Simulation summary

1. YRhO3 in Pnma: r²SCAN minimum splitting between the top two valence bands near the VBM 0.00 eV, minimum eigenvalue of the hole effective-mass tensor 1.70 m_0, largest principal effective mass of holes 3.86 m_0, energy separation between the VBM and the opposite-spin valence band edge 0.00 eV, vertical energy spacing from the valence band edge to the next band below 0.14 eV
2. In3GaO6 in R3, (10-17) surface: r2SCAN+rVV10 (remark: may be polar) E_surf 1.66 J/m^2
3. orthorhombic Sc6CdTe2 in Pnma, orthorhombic: GGA-PBEsol net spin moment 0.00 μB/atom
4. monoclinic Ag2CdSnSe2S2 in C2, monoclinic: r²SCAN shear modulus μ 14 GPa, Young modulus 38 GPa
5. monoclinic YInS3 in P21/m, monoclinic: r2SCAN+rVV10 V/N 27.3 Å³/atom
6. orthorhombic V2SiO5 in Fddd, orthorhombic: Boltzmann equation in r2SCAN+U off-diagonal share of the phonon thermal conductivity at 300 K in an r2SCAN+U BTE calculation 6.87 %, average phonon linewidth-to-frequency ratio at 300 K from the Boltzmann transport equation with r2SCAN+U 1.42 %
7. orthorhombic Cd4Se3S in Pmn21, orthorhombic, gap: HSE06, wavelength: 248, period: 100, width: 30, height: 300: r2SCAN+rVV10 with the gap of HSE06, with independent particles refractive index n of the film at 248 nm 2.89, k (film, λ = 248 nm) 1.29
8. monoclinic Li4Co3Sn3Nb2O16 in Cm, monoclinic: HSE06, on the structure from r2SCAN+U, of the electrons alone, at long wavelengths index of refraction 1.981, optical anisotropy Δn 0.059